TaV3Pd4 (I4mm, #107) was studied in rMS-RPBEl (remark: doubtful: it includes the strain energy of another functional's geometry), where its energy of mixing from TaPd and VPd in the P4/nmm structure equals 16.31 meV/atom.